Computed values

optB86b-vdW on r2SCAN geometries gives vacancy-mediated In diffusion in AlOs (Pm-3m, cubic) (on Al's site, paired with a vacancy of Al, rich limits set by the pure elements or spontaneous vacancies, ignoring other compounds) (remark: the same calculation in r2SCAN missed its lab check; an upper bound; diffusion in real samples may be far faster) a diffusion activation energy at the equilibrium vacancy concentration under Os-rich conditions of 5.57 eV and a diffusion activation energy at the equilibrium vacancy concentration under Al-rich conditions of 6.31 eV.